First-principles data

Formula & Space group & Method & Result \\
\hline
MoB4 & R-3m, No. 166 & DFT (r2SCAN) & net moment 0.0 μB/atom \\
Ga2In2Ti7B8 & Pmn2_1, No. 31 & DFT (r2SCAN) & density 5.65 g/cm³; energy above competing phases 39 meV/atom; cohesive energy 5.70 eV/atom; states at Fermi level 0.30 per eV per atom \\
Mo11K24O45 & P1, No. 1 & DFT (r2SCAN) & energy of formation -2.2 eV/atom \\
ordered Ge0.25Si0.75 & P-4m2, No. 115 & r2SCAN+rVV10 & volume 21 Å³/atom \\
MgCa2Li2SiN4 & C2/m, No. 12 & DFT (r2SCAN) & energy of formation -1.1 eV/atom \\
Sc2Hf14Ga5C10Br & P-6m2 & DFT (r2SCAN) & shear modulus 115 GPa; Young's modulus 277 GPa \\
YGe3 & P-62m, No. 189 & DFT (r2SCAN) & volume 23 Å³/atom \\
(01-12) Al2MnNiO6 surface & R3, No. 146 & r2SCAN+U & surface energy 1.6 J/m2 \\